DFT results

At the PET-OMAD-S (machine-learned potential) level, RhHfLiGe in F-43m shows a v_L (polycrystal) of 4.628 km/s, a polycrystalline transverse sound velocity of 2.343 km/s and a Debye temperature derived from elastic moduli of 319.4 K. At the MACE-MPA-0 (machine-learned potential) level, ordered Zn0.4Cd0.6S0.6Se0.4 in Imm2 shows a formation energy of -0.7 eV atom⁻¹. At the r2SCAN level, IrCr7 in P4/mmm (remark: doubtful) shows a formation energy of 0.0 eV atom⁻¹. According to PET-OMat-S (machine-learned potential), In4Au3Ni5 in P3m1 has a formation energy of 0.0 eV atom⁻¹. According to MS-PBEl, AlRhSr2 in R3m has a mean atomic volume of 34 Å³/atom. According to HSE06+BSE, a nanosheet of InCl3 (indium trichloride) (using the InBr3 cell parameters) has an electron–hole binding energy of the lowest direct excitonic state of 2.166 eV and a spectral position of the lowest-energy bright exciton of 2.883 eV. According to LDA, SnLa2SrO6 in R3 has a calculated band gap of 3.4 eV. According to PET-OMat-S+D3(BJ) (machine-learned potential), CdCu2SiTe4 in Ama2 has a formation energy of -0.1 eV atom⁻¹. According to r2SCAN, ordered HgS0.25Se0.5Te0.25 in R3m (+1.5% (10-10) biaxial strain, out-of-plane dimension fixed) has an E_strained − E_unstrained of 4.228 meV atom⁻¹ and a direction-averaged in-plane stress σ_ip (positive for tension) of 1.506 GPa. According to r2SCAN, YSc3N2 in P63/mmc (pressurized to 6 GPa) has a mean atomic volume of 16 Å³/atom. According to r2SCAN, ErNiSb in F-43m (on the lattice of ErNiBi) has an electronic DOS in a window of about ±0.2 eV centered on the Fermi energy of 2.159 states/eV per atom, an average v_F of 0.193 10⁵ m/s, a spin polarization around the Fermi energy of -98.65 %, a Hill shear modulus of 51.65 GPa, an E_VRH of 125.3 GPa and a c11 of 159.5 GPa. At the SCAN level, CsRbAgBi in Amm2 shows a formation energy of -0.4 eV atom⁻¹.